DFT results

At the PBE0-D3(BJ) on r2SCAN+rVV10 geometries level, one CO molecule in non-crystalline TiSi<sub>2</sub>O<sub>6</sub> (at one cell's bottleneck, in a ring of 2 Ti, 4 Si and 6 O atoms, centred 1.91 Å from the nearest atom of the undisturbed glass, closest contact O to O 2.55 Å) (remark: not checked against measurements; a learned potential made the glass; counted from a lower form of the glass) shows an E<sub>TS</sub> − E<sub>min</sub> for diffusion (TS: highest point of the easiest path through the glass, min: lowest-energy site) of 1.26 eV.
At the rev-vdW-DF2 on r2SCAN+rVV10 geometries level, one H2 molecule in non-crystalline ZnSnO<sub>3</sub> (at the limiting aperture of a single model cell, centered 1.66 Å from the closest atom of the undeformed glass, with a nearest contact of 1.68 Å from diffusant H to network O) (remark: not checked against measurements; a learned potential made the glass; for the intact gas, which may also react with the glass; the gas reacts beyond the saddle; the energy may include a settling of the glass; a lower path may be missing; a lower site may be missing) shows an E<sub>TS</sub> − E<sub>min</sub> for diffusion (TS: highest point of the easiest path through the glass, min: lowest-energy site) of 1.40 eV.